[PBEsol] ordered Ba₀.₅Ca₀.₅ZrO₃ (space group P4/mmm), in the unit cell of BaSrZr₂O₆: Hill-averaged shear modulus GH = 78.11 GPa, polycrystalline Young's modulus (Hill) = 200.7 GPa, elastic constant C11 = 315.0 GPa, elastic constant C12 = 79.59 GPa, elastic constant C13 = 72.34 GPa